DFT results

NCH2CHN on Al/Ni-terminated NiAl(110) by rev-vdW-DF2 => shortest bond from adsorbate N to surface Al 1.91 Å, shortest bond from adsorbate N to surface Ni 1.95 Å, shortest bond from adsorbate C to surface Ni 2.24 Å, longest N-C bond length within the adsorbate 1.47 Å, longest C-H bond length within the adsorbate 1.11 Å, C-C bond length within the adsorbate 1.53 Å
N2 adsorbed on amorphous Al2O3 with 7.2 F per nm², molecular adsorption, coverage 0.90 nm⁻² by r2SCAN+rVV10 (remark: one small patch, and a learned potential made the glass; the surface is metastable, as it has a lower form) => shortest bond from adsorbate N to surface Al 2.23 Å, largest change in N-N bond length on adsorption -0.002 Å